First-principles data

| formula | symmetry | case | method | result |
|---|---|---|---|---|
| K1 O3 Ru1 | No. 166 | Ir substituting for Ru, sublattice concentration 1/8 | PBEsol+DMFT | maximum dynamically screened moment of a d shell in the paramagnetic state 0.273 μB; largest instantaneous d-shell magnetic moment 1.605 μB |
| Cr1 Fe4 Ir1 | No. 216 | neutral vacant Cr site, 24-atom simulation cell | PBEsol+DMFT | maximum dynamically screened moment of a d shell in the paramagnetic state 1.248 μB; largest instantaneous d-shell magnetic moment 2.484 μB |
| (1 0 0)-oriented tetragonal CrB surface | - | 7.2 Å thick film | PBEsol+DMFT | maximum dynamically screened moment of a d shell in the paramagnetic state 2.079 μB; largest instantaneous d-shell magnetic moment 2.799 μB |
| (0 1 0)-oriented C4 Hf1 Mo1 Nb2 surface | No. 12 | 4.7 Å thick film | PBEsol+DMFT | maximum dynamically screened moment of a d shell in the paramagnetic state 0.157 μB; largest instantaneous d-shell magnetic moment 1.738 μB; quasiparticle mass enhancement 1.085 |
| (1 1 0)-oriented Pt1 Rh1 W1 surface | No. 44 | 8.9 Å thick film | PBEsol+DMFT | maximum dynamically screened moment of a d shell in the paramagnetic state 0.090 μB; largest instantaneous d-shell magnetic moment 1.264 μB; quasiparticle mass enhancement 1.056 |
| (0 0 1)-oriented In1 Ti3 surface | No. 59 | 10.5 Å thick film | PBEsol+DMFT | maximum dynamically screened moment of a d shell in the paramagnetic state 0.390 μB; largest instantaneous d-shell magnetic moment 1.760 μB; quasiparticle mass enhancement 1.336 |
| V12CuGe3 | Pmmm | neutral V vacancy (site 3 of 5), 32-atom cell | PBEsol+DMFT | maximum dynamically screened moment of a d shell in the paramagnetic state 0.728 μB; largest instantaneous d-shell magnetic moment 2.096 μB |
| In1 Ir2 Ti1 | No. 139 | - | PBEsol+DMFT | maximum dynamically screened moment of a d shell in the paramagnetic state 0.091 μB; largest instantaneous d-shell magnetic moment 1.513 μB |
| (10-10)-oriented Al3 Fe1 Ti2 surface | No. 194 | 13.1 Å thick film | PBEsol+DMFT | maximum dynamically screened moment of a d shell in the paramagnetic state 0.568 μB; largest instantaneous d-shell magnetic moment 1.840 μB; quasiparticle mass enhancement 1.387 |
| Ti3Pd2 | P4/mmm | - | PBEsol+DMFT | maximum dynamically screened moment of a d shell in the paramagnetic state 0.369 μB; largest instantaneous d-shell magnetic moment 1.697 μB; quasiparticle mass enhancement 1.285 |
| Cu3 Mo1 Se4 | No. 215 | neutral Se antisite on the Mo site, 32-atom simulation cell | PBEsol+DMFT | maximum dynamically screened moment of a d shell in the paramagnetic state 0.514 μB; largest instantaneous d-shell magnetic moment 1.809 μB |
| CrCo3 | Pm-3m | - | PBEsol+DMFT | maximum dynamically screened moment of a d shell in the paramagnetic state 0.600 μB; largest instantaneous d-shell magnetic moment 2.128 μB; quasiparticle mass enhancement 1.601 |
| Nb1 S8 V2 W1 | No. 156 | Ta substituting for Nb, sublattice concentration 1/4 | PBEsol+DMFT | maximum dynamically screened moment of a d shell in the paramagnetic state 0.526 μB; largest instantaneous d-shell magnetic moment 1.821 μB |
| (0 0 1)-oriented Cr2 W1 surface | No. 139 | 17.6 Å thick film | PBEsol+DMFT | maximum dynamically screened moment of a d shell in the paramagnetic state 1.882 μB; largest instantaneous d-shell magnetic moment 2.733 μB; quasiparticle mass enhancement 2.392 |
| (0 0 1)-oriented Cu4 Ni1 Pt4 surface | No. 139 | 3.7 Å thick film | PBEsol+DMFT | maximum dynamically screened moment of a d shell in the paramagnetic state 0.918 μB; largest instantaneous d-shell magnetic moment 1.025 μB |
| Ge4 Nb1 Ni2 Zr1 | No. 99 | - | PBEsol+DMFT | maximum dynamically screened moment of a d shell in the paramagnetic state 0.159 μB; largest instantaneous d-shell magnetic moment 1.735 μB; quasiparticle mass enhancement 1.298 |
| Co2ZrSi2 | I4/mmm | - | PBEsol+DMFT | maximum dynamically screened moment of a d shell in the paramagnetic state 0.138 μB; largest instantaneous d-shell magnetic moment 1.355 μB |
| Hf2Zr2MoC5 | R3m | neutral Zr vacancy (site 2 of 2), 30-atom cell | PBEsol+DMFT | maximum dynamically screened moment of a d shell in the paramagnetic state 0.130 μB; largest instantaneous d-shell magnetic moment 1.740 μB |
| In5 La1 Mn1 | No. 123 | - | PBEsol+DMFT | maximum dynamically screened moment of a d shell in the paramagnetic state 3.215 μB; largest instantaneous d-shell magnetic moment 3.419 μB |
| C1 Mg2 | No. 225 | Pd substituting for Mg, dopant: Pd, 6.25% | PBEsol+DMFT | maximum dynamically screened moment of a d shell in the paramagnetic state 0.042 μB; largest instantaneous d-shell magnetic moment 0.554 μB |
| (0 0 1)-oriented Pt1 Rh1 surface | No. 129 | 7.7 Å thick film | PBEsol+DMFT | maximum dynamically screened moment of a d shell in the paramagnetic state 0.160 μB; largest instantaneous d-shell magnetic moment 1.312 μB; quasiparticle mass enhancement 1.152 |
| Ag1 F8 Ga1 Ni2 | No. 65 | neutral Ag antisite on the Ni site, 24-atom simulation cell | PBEsol+DMFT | maximum dynamically screened moment of a d shell in the paramagnetic state 1.942 μB; largest instantaneous d-shell magnetic moment 1.956 μB |
| MgNiO3 | R-3 | - | PBEsol+DMFT | maximum dynamically screened moment of a d shell in the paramagnetic state 0.000 μB; largest instantaneous d-shell magnetic moment 1.180 μB |
| (1 0 0)-oriented scheelite-type KRuO4 surface | - | 8.5 Å thick film | PBEsol+DMFT | maximum dynamically screened moment of a d shell in the paramagnetic state 0.945 μB; largest instantaneous d-shell magnetic moment 1.814 μB |